First-principles data

Crystal, Space group, Functional, Remark, Energy of mixing from ScAlO3 and InAlO3 in the R32 structure [meV/atom]
rhombohedral ScInAl₂O₆, R3, HSEsol, doubtful: it includes the strain energy of another functional's geometry, -1.568